Calculated properties

Ca<sub>8</sub>Ni<sub>2</sub>Zn in #8 was studied in r²SCAN, where its maximum ρλ over the transport axes equals 34.6 ×10⁻¹⁶ Ω m².

Within r2SCAN+rVV10, Cs<sub>2</sub>HgIn<sub>2</sub>Cl<sub>6</sub> in #2 is found to have an average atomic basin volume of cesium from Bader analysis of 38.6 Å3, an average atomic basin volume of mercury from Bader analysis of 43.4 Å3, an average atomic basin volume of indium from Bader analysis of 23.4 Å3 and an average atomic basin volume of chlorine from Bader analysis of 35.0 Å3.